Computed values

Pt1 S2 Sn1 Te2 (P2/m) by HSE06+D3(BJ) => calculated band gap 0.68 eV